initially bare monoclinic HfO2(-111), after adsorbing 0.8 HCl per nm² (1.31 nm² cell) was studied in r²SCAN+rVV10 (remark: from a provisional projection), where its back-bond strength as mean ICOHP before modification, O–Hf bonds that stay intact at surface O bonding to 1 added H equals -7.00 eV and its avg. ICOHP (O–Hf back bonds, intact), after modification, surface O bound to 1 added H equals -4.33 eV.